DFT results

According to rSCAN, ordered Si2.5Ge0.5N4 (No. 166) (remark: doubtful: it includes the strain energy of another functional's geometry) has an energy of mixing from Ge3N4 and Si3N4 in the Fd-3m structure of 33.20 meV/atom.